Simulation summary

The reaction O-H* + Ru(tmm)(CO)3 → O-Ru(CO)3(tmm·H)* (Ru(tmm)(CO)3 = tricarbonyl(trimethylenemethane)ruthenium) at a full inhibitor layer of 1,2,4-triazole (bound by triazole + OH* → C2H2N3* + H2O; 3.4 per nm²), less one molecule per cell, on amorphous SiO₂ with 4.1×10¹⁴ OH/cm² (1.45 nm² cell, gas at 10 Pa) was studied in transition-state theory on ωB97M-V//r2SCAN+rVV10 (remark: not checked against measurements; one patch of a glass that a learned potential made; the product can fall back, so it assumes a further step that takes 1 s; the slab has a lower form; with estimated vibrations), where its log10 of the net rate per site in s⁻¹, ignoring competing reactions (150 °C) equals -10.8, its log10 of the net rate per site in s⁻¹, ignoring competing reactions (250 °C) equals -10.5 and its log10 of the net rate per site in s⁻¹, ignoring competing reactions (350 °C) equals -11.1.

Within transition-state theory on r2SCAN+rVV10, the reaction N-H* + Ru(EtCp)2 → N-Ru(EtCp)* + EtCpH (Ru(EtCp)2 = bis(ethylcyclopentadienyl)ruthenium) at a full inhibitor layer of HCOOH (bound by HCOOH + NH2* → CHO2* + NH3; 4.3 per nm²), less one molecule per cell, on amorphous Si3N4 with 4.3 NH2 and 4.3 NH per nm² (1.16 nm² cell, gas at 10 Pa) (remark: not checked against measurements; an unconfirmed saddle; crowded by its periodic images; its edge-sharing tetrahedra may be unusually reactive; one patch of a glass that a learned potential made; the separated products may be too high; the slab has a lower form; with estimated vibrations) is found to have a log10 of the net rate per site in s⁻¹, ignoring competing reactions (150 °C) of -24.1, a log10 of the net rate per site in s⁻¹, ignoring competing reactions (250 °C) of -19.6 and a log10 of the net rate per site in s⁻¹, ignoring competing reactions (350 °C) of -16.7.

Within transition-state theory on optB88-vdW//r2SCAN+rVV10, the reaction SiMe3Cl → SiMe3* + Cl* (SiMe3Cl = chlorotrimethylsilane) on clean ruthenium (0001) surface (1.01 nm² cell, gas at 10 Pa) (remark: r2SCAN+rVV10 missed its lab check on sticking probabilities; with estimated vibrations) is found to have a log10 of the net rate per site in s⁻¹, ignoring competing reactions (150 °C) of 1.0, a log10 of the net rate per site in s⁻¹, ignoring competing reactions (250 °C) of 0.8, a log10 of the net rate per site in s⁻¹, ignoring competing reactions (350 °C) of 0.6 and a log10 of the net rate per site in s⁻¹, ignoring competing reactions (450 °C) of -0.9.